DFT results

At the HSE12 level, H2S3SeV2 [Pm, #6] shows a median energy of optical transitions of 4.613 eV.
According to r2SCAN, Ag4S2SiSnTe4 [Cm, #8] has a median energy of optical transitions of 3.214 eV and an energy relative to the composition-weighted average of Ag2SnSTe2 and Ag2SiSTe2 in their Cmc21 forms of -4.880 meV per atom.
At the r2SCAN level, a neutral Al-on-Ga antisite in Al5Ga2InN8 [C222, #21] (32-atom cell) shows a median energy of optical transitions of 8.485 eV.
According to HSE03, PRhS [P213, #198] has a median energy of optical transitions of 4.140 eV.
According to r2SCAN, CsCuNa2O2 [Fmmm, #69] has a median energy of optical transitions of 6.293 eV.
At the HSE12 level, Na4Li4HfSnO8 [P-1] shows a median energy of optical transitions of 11.05 eV.
At the r2SCAN0 level, Sc4SiGe3O14 [R-3m] shows a median energy of optical transitions of 11.85 eV.
At the HLE16 level, Fe2Ge8As3P5 [P1] shows a median energy of optical transitions of 2.981 eV.
According to r2SCAN, Cd3Mg2SSe4 [Cm, #8] has a median energy of optical transitions of 5.982 eV.
At the PBEsol level, Ag2S8TiY2Zr [C2/m, #12] shows a median energy of optical transitions of 2.475 eV and an energy relative to the composition-weighted average of YAgZrS4 and YAgTiS4 in their Imma forms of 3.344 meV per atom.
At the PBEsol level, AsIrTe [P213, #198] shows a median energy of optical transitions of 3.358 eV.
According to rMGGAC, BeHg3S4 [P-43m, #215] has a median energy of optical transitions of 5.974 eV.
At the rev-vdW-DF2 level, Ag3C4CuN4O4 [P-1, #2] shows a median energy of optical transitions of 4.966 eV.
According to HSE06, FeSi-type OsSi has a median energy of optical transitions of 5.007 eV.
At the ωB97X level, AgLaO8SSe [P3m1, #156] shows a median energy of optical transitions of 17.81 eV.
At the HSE06+D3(BJ) level, Bi3O4S8Sb5 [Imm2, #44] shows a median energy of optical transitions of 2.562 eV.